Computed values

compound & space group & theory & plasma energy of the free electrons [eV] \\
\hline
Sc$_{2}$MgGa$_{2}$ & P4/mbm & r²SCAN, from the optical spectrum & 3.42 \\